Calculated properties

Calculations on (01-12) cleavage of Sb (#166) (structure type A7, atomic plane spacing at the cut: 2.92 Å) with r²SCAN yield a cohesive stress at a rigid separation of 0.15 Å of 4.41 GPa, a cohesive stress at a rigid separation of 0.3 Å of 6.40 GPa, a cohesive stress at a rigid separation of 0.45 Å of 7.05 GPa, a cohesive stress at a rigid separation of 0.49 Å of 7.06 GPa, a cohesive stress at a rigid separation of 0.6 Å of 6.94 GPa and a cohesive stress at a rigid separation of 0.8 Å of 6.19 GPa. Calculations on S on O's site next to a vacancy of Ga in beta-Ga2O3 (C2/m) (on the Ga site with 4 O neighbours at a mean 1.84 Å and the O site with 3 Ga neighbours at a mean 1.91 Å, net spin 0 μB at charge -1 and 1 μB at charge -2, in a metastable form at charge -1) with DD-r2SCAN (remark: the same atoms are lower as another defect; a lower electronic state was found; one charge is never the lowest (negative U); one vibration describes it poorly; from an extrapolated curve; such values missed their lab check) yield a S (q = -2, from the q = -1 geometry) of 85. Calculations on atomic Cl adsorbed on Al/Co-terminated CoAl(110) precovered with 13.2 Al per nm² (0.91 nm² cell) with rev-vdW-DF2 (remark: the surface itself rearranges) yield a net Bader charge of the adsorbate of -0.90 e, a ΔWF on adsorption of -0.07 eV and a highest harmonic vibrational frequency of the adsorbate of 204 cm-1. Calculations on a Zn atom (neighbours O at 1.93, 2.06, 2.07 and 2.08 Å; nearest metal In at 3.06 Å; 3.12 Å from the defect) at an O vacancy holding one H (charge 0; as H on metal; the missing O was bonded to 2 In and 2 Zn; nearest metals Zn at 1.9 Å, In at 2.3 Å, In at 2.3 Å, Zn at 2.5 Å and Zn at 3.1 Å) in amorphous In-Ga-Zn oxide (In:Ga:Zn = 3:1:1) with HSE06 on r2SCAN geometries (remark: not checked against measurements; a learned potential made the glass; it may ionize in a larger cell; the isotropic part lacks core polarization; this form is never the stable one in HSE06) yield an a_iso(⁶⁷Zn) of 82.0 MHz, a smallest-magnitude principal value of the ⁶⁷Zn hyperfine tensor of 78.0 MHz, an intermediate-magnitude principal value of the ⁶⁷Zn hyperfine tensor of 79.5 MHz and a largest-magnitude principal component of the zinc-67 hyperfine interaction of 88.6 MHz. Calculations on gaseous Ge(NMe2) (name: (dimethylamido)germanium) with binary-encounter-Bethe (BEB) theory on G0W0 levels//ωB97X-D3(BJ) (remark: not checked against measurements) yield an electron energy E_max at peak ionization cross section of 64 eV. With r2SCAN+rVV10, we obtain for an Al atom (in C2H6Al; bonded to 2 C, and to Cl of the surface) of reacted AlMe3 (split into C2H6AlCl (with Cl from the slab, with no bond to the surface) and CH3 (on Si)) on α-cristobalite SiO2(101) with 4.9 Cl per nm² (coverage 0.61 per nm²) (remark: other products may be lower) an aluminum–carbon bond length of 1.94 angstrom, an adsorbate–surface Al–Cl bond length of 2.13 angstrom and a height above the topmost non-hydrogen atom of the adsorbate-free surface of 1.5 angstrom. Calculations on HfCp(NMe2)3 adsorbed on Ge(100)-(2×1), with one OH and one H on each dimer, and every OH on the same side of the row (coverage 0.78 per nm², reacted: HfC11H24N3 (with H from the surface, on O)) with rev-vdW-DF2//r2SCAN+rVV10 (remark: not checked against measurements; other products may be lower) yield an E_ads for reactive adsorption from the gas phase (negative if exothermic) of -2.04 eV. Calculations on an O atom (neighbours Zn at 1.95 Å (which has 4 O), Zn at 1.96 Å (4 O), In at 2.09 Å (5 O), Zn at 2.14 Å (4 O)) in amorphous In-Zn mixed oxide with a molar In-to-Zn ratio of 1:2 (no defects, quench #7, broadening = 1 eV, energy calibrated to expt. ZnO peak) with LAK with a full core hole on r2SCAN geometries (remark: such values missed their lab check; a learned potential made the glass) yield an O K-edge absorption onset at a cross section of 0.25 Mb of 531.83 eV, a spectral centroid E_c of the oxygen K-edge absorption in the range 528 to 548 eV of 538.39 eV, an oxygen K-edge absorption peak energy (1st of 3 peaks) of 533.9 eV, a hν at the 2nd of 3 O K-edge absorption maxima of 535.2 eV and an O K-edge photoabsorption peak location (no. 3 of 3) of 538.6 eV. With r²SCAN, we obtain for Zn2SnO4 (P4122), with 3.12% of O replaced by F (1.5 × 10^21 cm^-3) (neutral dopants in a periodic supercell, site with 3 Zn and 1 Sn neighbours, lattice fixed at the undoped host's r2SCAN values, site symmetry 1, without spin-orbit coupling) (remark: the same calculation in HSE06 missed its lab check; another form is close in energy, and other methods may prefer it) an optical effective mass along the c axis (undoped host, rigid bands, same electron concentration) of 0.465 m_e and an optical effective mass normal to c of the undoped host at the same electron density in the rigid-band approximation of 0.474 m_e. With r2SCAN on HSE06 geometries, we obtain for Ti on Zr's site next to a vacancy of O in monoclinic ZrO2 (P21/c) (charge 0, spin 1, on the O site with 3 Zr at a mean 2.09 Å, about C1 symmetry, nucleus: Zr with 6 O at 2.03 to 2.26 Å, 3.39 Å from the atom with the most spin) (remark: not checked against measurements) a quadrupolar coupling constant of ⁹¹Zr of -47.5 MHz. With rev-vdW-DF2, we obtain for scission of surface-bound Hf(HI)NI into surface-bound HfNI and HI on the Hf/N termination of HfN(100) (remark: this method missed its lab check; a lower path, on which other bonds change too, may exist; freeing the products takes more than this barrier; the saddle is mainly another motion than the bond's breaking; a reactant or product has no intact minimum) an activation barrier relative to the adsorbed reactant of 0.32 eV. With optB86b-vdW, we obtain for an antiparallel bilayer of Bi2SeTe2 sliding from AbCaB CbAcB to AbCaB AcBaC stacking (stacking order: bottom → top, anions: uppercase) (remark: not checked against measurements) a lattice parameter fixed to that of the isolated monolayer of 4.285 angstrom, a change in the electrostatic potential discontinuity, top-side minus bottom-side vacuum of -100.9 mV, a half the magnitude of the change in 2D out-of-plane polarization on switching of 0.447 pC/m, a monolayer 2D elastic constant C11 of 60.7 N/m and a monolayer 2D elastic constant C12 of 15.3 N/m.